According to SOGGA, orthorhombic Ag3Au3GaIn2Y3 [Imm2] has a volume of 19.6 Å3/atom.